First-principles data

| Crystal | System | Functional | Remark | WF [eV] |
|---|---|---|---|---|
| Ag1 In1 S3 Ti1 | (010) slab, thickness ≈ 8 Å, indices referred to the ordered cell | r2SCAN meta-GGA | doubtful | 4.4 |